With PBEsol, we obtain for β-SnTe (ε_[001] = -2.25%, uniaxial) a lowest optical phonon at the zone centre (negative if imaginary) of 32.65 cm⁻¹.
Calculations on Al1 As1 Ga2 In1 Sb3 (Cm) with PBEsol yield a lowest optical phonon at the zone centre (negative if imaginary) of 49.85 cm⁻¹.
With PBEsol, we obtain for Cd3 S1 Se2 Te1 Zn1 (Cm) (ε_[010] = +2%, uniaxial) a lowest optical phonon at the zone centre (negative if imaginary) of 32.38 cm⁻¹.
With r2SCAN, we obtain for Ru1 Ta3 W2 (P4/mmm) a lowest optical phonon at the zone centre (negative if imaginary) of 80.59 cm⁻¹.
With PBEsol, we obtain for S4 Sc2 Sr1 (I422) (fixed SrAl2S4 cell) a lowest optical phonon at the zone centre (negative if imaginary) of 47.09 cm⁻¹.
With r2SCAN, we obtain for Ag1 Cd5 Pd2 (Cmmm) a lowest optical phonon at the zone centre (negative if imaginary) of 32.43 cm⁻¹.
Calculations on Cr7Al2 (P-3m1) with r2SCAN yield a lowest optical phonon at the zone centre (negative if imaginary) of 168.4 cm⁻¹.
With r2SCAN, we obtain for TiPTe (Immm) a lowest optical phonon at the zone centre (negative if imaginary) of 123.8 cm⁻¹.
Calculations on Cd4 Te5 Zn1 (R3m) with r2SCAN yield a lowest optical phonon at the zone centre (negative if imaginary) of 21.72 cm⁻¹.
With PET-OMat-S (machine-learned potential), we obtain for ZnPd2In (Fm-3m) a lowest optical phonon at the zone centre (negative if imaginary) of 101.5 cm⁻¹.
Calculations on Al2 As5 B1 Ga1 In1 (Cm) with MACE-MPA-0 (machine-learned potential) yield a lowest optical phonon at the zone centre (negative if imaginary) of 50.39 cm⁻¹.
With PBEsol, we obtain for Cu1 In1 Ni2 (I4/mmm) a lowest optical phonon at the zone centre (negative if imaginary) of 149.1 cm⁻¹, a resistivity from phonons at 300 K (in the basal plane) of 6.146 μΩ cm, a resistivity from phonons at 300 K (along c) of 2.855 μΩ cm, an electron-phonon coupling constant λ of 0.128 and an electrons' mean free path at 300 K of 23.15 nm.
With PBEsol, we obtain for Bi2 Ca2 Cs1 Rb1 (P4mm) a lowest optical phonon at the zone centre (negative if imaginary) of 42.87 cm⁻¹.
With PBEsol, we obtain for Cs4 I1 P1 (R-3m) a lowest optical phonon at the zone centre (negative if imaginary) of 25.59 cm⁻¹.
With HSE06, we obtain for Mg2 Mo1 O8 Sc2 W1 (C2/m) (ε_[010] = +1.5%, uniaxial) (remark: not the ground state) a lowest optical phonon at the zone centre (negative if imaginary) of -215.0 cm⁻¹.
With PBEsol, we obtain for Bi1 Ca1 O3 (R3) (under 10 GPa) a lowest optical phonon at the zone centre (negative if imaginary) of 115.4 cm⁻¹, a mean electronic relative permittivity of 5.311 and a long-wavelength refractive index (mean over directions) of 2.304.
Calculations on Ga1 Mg6 Pd2 (P-3m1) with PBEsol yield a lowest optical phonon at the zone centre (negative if imaginary) of 40.15 cm⁻¹.
Calculations on Ga1 Lu2 Ni2 (Immm) with SevenNet-l3i5 (machine-learned potential) yield a lowest optical phonon at the zone centre (negative if imaginary) of 89.37 cm⁻¹.
Calculations on α-PbO2-type GeO2 (Pbcn) (+3.6% shear strain between [001] and [010]) with PET-OMAD-S (machine-learned potential) yield a lowest optical phonon at the zone centre (negative if imaginary) of 179.9 cm⁻¹.
Calculations on As2 Cs1 Mg4 P1 (P4/mmm) (under 4.5 GPa) with vdW-DF3-opt1 yield a lowest optical phonon at the zone centre (negative if imaginary) of 72.41 cm⁻¹.
With PBEsol, we obtain for Cu4 Zn5 (I4/mmm) (under 16 GPa) a lowest optical phonon at the zone centre (negative if imaginary) of 129.3 cm⁻¹.
Calculations on Ir2 V1 Zn1 (P4/mmm) (ε_biax = +1% in the (001) plane) with HSE06 yield a lowest optical phonon at the zone centre (negative if imaginary) of 71.57 cm⁻¹.
With HISS, we obtain for Sc1 Sr2 (R-3m) a lowest optical phonon at the zone centre (negative if imaginary) of 43.80 cm⁻¹.
With r2SCAN, we obtain for Ca1 Cu2 Pb2 Sc1 (P-3m1) (ε_biax = +1% in the (0001) plane) a lowest optical phonon at the zone centre (negative if imaginary) of 57.92 cm⁻¹.
Calculations on TaAu5 (C2/m) (at 9 GPa) with PBEsol yield a lowest optical phonon at the zone centre (negative if imaginary) of 53.89 cm⁻¹.
Calculations on Al2 Nb1 (P6/mmm) with vdW-DF3-opt2 yield a lowest optical phonon at the zone centre (negative if imaginary) of 111.0 cm⁻¹.
With HSE06, we obtain for Cd1 S3 Te2 Zn4 (R3m) (ε_biax = -1.5% in the (11-20) plane) a lowest optical phonon at the zone centre (negative if imaginary) of 27.82 cm⁻¹.
Calculations on In1 Li6 Sn1 (P-6m2) with MACE-MPA-0 (machine-learned potential) yield a lowest optical phonon at the zone centre (negative if imaginary) of 44.05 cm⁻¹.
With PET-MAD-S 1.6+D3(BJ) (machine-learned potential), we obtain for Ag1 Cu1 Ge1 Hg1 Se4 (I-4) (+1% biaxial (100) strain at constant perpendicular cell length) a lowest optical phonon at the zone centre (negative if imaginary) of 22.35 cm⁻¹.
With SevenNet-l3i5 (machine-learned potential), we obtain for Ca1 Ga1 H5 (P21) (ε_biax = +2% in the (001) plane) a lowest optical phonon at the zone centre (negative if imaginary) of 59.07 cm⁻¹.
Calculations on Ca1 Ga2 Li2 Sc1 (P-3m1) (fixed CaScCu2Ga2 cell) with HISS yield a lowest optical phonon at the zone centre (negative if imaginary) of 112.5 cm⁻¹.
Calculations on Be1 Ca1 Ge1 (F-43m) with PBEsol yield a lowest optical phonon at the zone centre (negative if imaginary) of 265.9 cm⁻¹, a mean electronic relative permittivity of 13.70, a long-wavelength refractive index (mean over directions) of 3.701 and a birefringence (extraordinary less ordinary index) of 0.000.